Simulation summary

| Crystal | Space group | System | Method | Remark | r<sub>min</sub>(Co–O), charge state q = -2 [Å] | Cobalt displacement from the lattice site in the -2 charge state [Å] |
|---|---|---|---|---|---|---|
| ZrSiO<sub>4</sub> | No. 141 | Co<sub>Si</sub> defect | DFT-HSE06 | this charge state isn't settled | 1.87 | 0.00 |